Simulation summary

Calculations on Ag substituting for Cd (site 2 of 2) in Cd3Hg2Se5 in Cm (1 in 9) with PBEsol yield a ΔE_sub of 1.50 eV.

Calculations on MgNb₂Ir₂ in P4/mbm, #127 with PET-OMat-S (machine-learned potential) (remark: without LO-TO splitting) yield a top zone-centre optical mode of 245 1/cm.

Calculations on PbMn2Cl6 in P-31m with r2SCAN+rVV10 (remark: doubtful) yield a directional harmonic mean hole mass ⟨1/mh*⟩⁻¹ of 1.593 m_e.

Calculations on a (101) slab of Ti₄SiBi₂ in I4/mcm, #140 (slab thickness = 11.1 Å) with HSE06 yield a computed band gap Eg of 0.00 eV.

With LDA, we obtain for a free-standing 2D crystal of KOsOBr₄ in C2/m, #12 (thickness 1 layer) (remark: doubtful: it includes the strain energy of another functional's geometry) a ΔHf of -1.06 eV per atom.

Calculations on a (010) surface slab of MgTiAu₄ (film thickness ca. 9 Å, Miller indices {001} in the underlying tetragonal lattice, Ag substitution at the outermost Au positions) with WC yield a work function φ of 4.24 eV.

Calculations on lead substituting for indium (Pb_In) in fluorite-type PtIn₂ (1-in-16 replacement) with r2SCAN+SOC yield a ΔE_sub of 0.75 eV.

With HSE06, we obtain for a (100) slab of VW in Cmmm, #65 (slab thickness = 4.6 Å) (remark: doubtful: it includes the strain energy of another functional's geometry) a γ_surf of 3.97 J/m2.

With HSE06, we obtain for Sr2ZnNAs in P21/m a computed band gap Eg of 1.53 eV.

With r2SCAN, we obtain for nickel substituting for tantalum (Ni_Ta) in Ta₃Sn in Pm-3n, #223 (1-in-24 replacement) a ΔE_sub of 0.31 eV.

With r2SCAN, we obtain for a (110) slab of TiRu₂Ge in Fm-3m, #225 (slab thickness = 6.4 Å) a mean nearest-neighbour (NN) spacing of 2.544 Å, a slab thickness d between the centres of the outermost atoms of 4.476 Å and a minimum nearest-neighbour distance of 2.494 Å.

With LDA, we obtain for selenium substituting for germanium (Se_Ge) in orthorhombic CuGeO₃ (25% Se doping) (remark: not the ground state) a computed occupied-unoccupied gap of 0.000 eV.

With r2SCAN+SOC, we obtain for a (11-20) slab of Hf₂AlC MAX phase (slab thickness = 8.1 Å) a computed band gap Eg of 0.00 eV.

Calculations on a (001) slab of MgHgO₂ in C2/c, #15 (slab thickness = 5.3 Å) with HSE06 yield a computed Eg^dir of 4.133 eV.

Calculations on a neutral zinc antisite on the platinum site (Zn_Pt) (7-fold site) in Ba₃Pt₄Zn₇ in P-1, #2 (28-atom supercell, referenced to the pure elements) with LDA (remark: doubtful: it includes the strain energy of another functional's geometry) yield a formation enthalpy of 1.82 eV.

Calculations on the (100) surface of CoVO4 in C2/m (5.5 Å film) with LDA yield a work function φ of 7.34 eV.

With rVV10, we obtain for a neutral Sn vacancy (site 5 of 5) in CdSn7O8 in Amm2 (32-atom cell, from the pure elements) a formation enthalpy of 3.91 eV.

With AM05, we obtain for CsBC2F8 in P21/m a computed band gap Eg of 6.63 eV.

Calculations on a (110) slab of IrRh₃ in Pmmm, #47 (slab thickness = 10.9 Å) with SOGGA (remark: doubtful: it includes the strain energy of another functional's geometry) yield a γ_surf of 2.67 J/m2.

With r2SCAN, we obtain for a (101) slab of Ta₅Cu₄Ge₄ in I4/m, #87 (slab thickness = 10.3 Å) a mean density of states in a window of roughly ±0.2 eV centred on EF of 0.431 states/eV per atom.

Calculations on Y3AuZn2 in P4/mmm with PBEsol yield a mean density of states in a window of roughly ±0.4 eV centred on EF of 0.777 states/eV per atom.

With r2SCAN+SOC, we obtain for A15 Nb3Si in Pm-3n a mean density of states in a window of roughly ±0.4 eV centred on EF of 1.027 states/eV per atom.

With PBEsol, we obtain for BaPbUCoO₆ in F-43m, #216 (remark: doubtful) a mean density of states in a window of roughly ±0.4 eV centred on EF of 0.568 states/eV per atom and a spin polarization ratio near the Fermi energy of -50.96 %.

Calculations on Nb₃Ag in Fm-3m, #225 with LDA yield a mean atomic volume of 17.1 Å^3/atom.